Compound, Symmetry, Case, Method, Remark, Result
rutile TiO2, -, "Al(Ti)–F(O), charge -1, spin 1/2, about C1 symmetry, nucleus: Ti with 6 O at 1.98 to 2.04 Å, with the most spin", hybrid DFT (HSE06), -, net spin within the atom's Voronoi cell 0.733 electrons; s-orbital spin population in the atom's PAW sphere 0.007 electrons; p-projected spin magnetization within the atom's PAW sphere 0.006 electrons; d-projected spin magnetization within the atom's PAW sphere 0.712 electrons
Si(110) covered with hydrogen except at the reacting site, -, "band of the symmetric Ge-H stretch of GeH3 bonded to Ge (one mode per cell) at the reacting site after the step Ge2H6(g) → Ge2H5* + H* (at two bonded surface atoms (bare Si and bare Si)), lateral cell size 1.3 nm²", rev-vdW-DF2, the product may have lower forms, harmonic wavenumber 2048 1/cm
alpha-Al2O3, R-3c, "F on O's site next to Mg on Al's site, charge +1, spin 1/2, about C1 symmetry, nucleus: Al with 6 O at 1.82 to 2.08 Å, 2.08 Å from the atom with the most spin", DD-PBE0 on HSE06 geometries, "HSE06, which gave the structure, may spread the hole too far; the isotropic part lacks core polarization", ²⁷Al isotropic hyperfine coupling constant -9.49 MHz; ²⁷Al anisotropic hyperfine constant b (A∥ = a + 2b) 1.00 MHz
amorphous SiO2 with a free OH coverage of 1.4 per nm², -, "ligand transfer O* + SOBr2 → O-SOBr* + Br*, which hands Br to a top Si atom (originally bonded to 4 O), lateral cell area of 1.45 nm²", r2SCAN+rVV10, "not checked against measurements; a lower path may exist; one patch of a glass that a learned potential made; the barrier may be largely the molecule's release from another site; the site is in a strained three-membered ring; the surface is metastable, as it has a lower form", "forward activation barrier starting from the adsorbed reactant 1.72 eV; TS energy relative to separated reactants 0.92 eV; barrier height for the reverse reaction 1.99 eV; overall activation energy, taken as the largest climb from any state to a later one 1.72 eV"
bare monoclinic HfO2(-111), -, "N atom (in C9H17N2Zr; bonded to 2 C and Zr, and to Hf of the surface; one of 2 alike) of the adsorbed product of the step ZrCp(NMe2)3 → Zr(C5H5)(NMe2)2* + NMe2*, coverage 0.76 per nm²", r2SCAN ΔSCF on r2SCAN+rVV10 geometries, not checked against measurements; the product may have lower forms, "N 1s core-level binding-energy shift relative to N bonded to 2 C and Zr in gaseous ZrCp(NMe2)3, averaged over 3 such atoms 0.67 eV; initial-state part of the N 1s shift (relative to N bonded to 2 C and Zr in gaseous ZrCp(NMe2)3, a mean over 3 such atoms) 1.78 eV; final-state (screening) part of the N 1s shift (relative to N bonded to 2 C and Zr in gaseous ZrCp(NMe2)3, a mean over 3 such atoms) -1.11 eV"
"substrate-free Hf0.5Zr0.5O2 film 6 cation layers thick, cut parallel to the (101) plane of the tetragonal P42/nmc crystal", -, "indexed on a 3.6 × 3.6 × 5.2 Å cell, Hf and Zr in alternate planes, with 2 H2O taken up on each face, doped with 1 Si for Hf per 45 Å² cell, dopants in the second cation layer at the face with the higher vacuum level before doping", one-shot HSE06 on r2SCAN+rVV10 orbitals and geometries, the same calculation in r2SCAN+rVV10 missed its lab check, "segregation energy, E(Si at this site) − E(Si at slab center) -0.416 eV per Si"
adsorbed OOH on Ir(111) with preadsorbed CH2CHCH2 at 2.9 per nm², -, simulation cell of 1.03 nm² in the surface plane, rev-vdW-DF2, this method missed its lab check on clean surfaces; an adsorbed state may be short-lived, formation energy w.r.t. H2O(g) + H2(g) 3.15 eV
a single Si adatom on monolayer 1T-HfSe2, -, -, transition-state theory on HSE06//r2SCAN+rVV10 with r2SCAN+rVV10's prefactor, the same calculation in r2SCAN+rVV10 missed its lab check on barriers; the program warned about an electronic state; may depend on the cell and k-mesh, per-path rate constant for hopping in the lowest-barrier direction at 25 °C 1100 s⁻¹; per-path rate constant for hopping in the lowest-barrier direction at 100 °C 96000 s⁻¹; per-path rate constant for hopping in the lowest-barrier direction at 250 °C 1.6e+07 s⁻¹; per-path rate constant for hopping in the lowest-barrier direction at 400 °C 2.8e+08 s⁻¹
"Cd_In-substituted γ-InSe (R3m) at an Cd fraction of 6.25% on the In site, 1.1×10²¹ cm⁻³", -, "bulk layered crystal, periodic array of neutral dopants, site beside 3 Se and 1 In (in its layer's lower half, along z), at the undoped r2SCAN+rVV10 lattice, site symmetry 3m", r2SCAN+rVV10, "not checked against measurements; another form is close in energy, and other methods may prefer it", mean stress-free linear lattice strain -0.247 %; strain along the c axis if the cell were allowed to relax -1.885 %; linear strain transverse to c on releasing the cell constraint 0.572 %; relative change in lattice parameter per unit dopant concentration -2.33 Å3; calculated change in Eg due only to the lattice strain from the dopants -0.190 eV
bare (10-10) face of beta-Si3N4, -, "intact adsorbed GaMe3, coverage = 0.76/nm2", r2SCAN on r2SCAN+rVV10 geometries, "partly dissociated, with a bond stretched by over 18%; at best metastable, as a reacted form is lower", change in the vacuum energy level from the adsorbate-free to the adsorbate-covered surface -2.33 eV
*CH2CHCH2 + *O → *CH2CHCH + *OH on Rh(100), -, -, rev-vdW-DF2, this method missed its lab check, Ea relative to separately adsorbed reactants 1.03 eV
bare Co(0001) surface, -, "surface Co atom (bonded to 9 Co, and to I and Hf of the adsorbate; level with the adsorbate-free surface's top heavy atom; one of 2 alike) beside intact adsorbed HfI4, coverage = 1.19/nm2", RPBE ΔSCF on r2SCAN+rVV10 geometries, "its lab check passed, but had no case like this; about the mean of a spin-split line", XPS chemical shift of Co 2p3/2 from the substrate component -0.16 eV